First-principles data

We ran r2SCAN meta-GGA on Zr6CN2(10-10) surface [P-31m] (thickness t = 14.7 Å) and found that its N(E) within ~0.2 eV of EF is 0.869 states/eV per atom.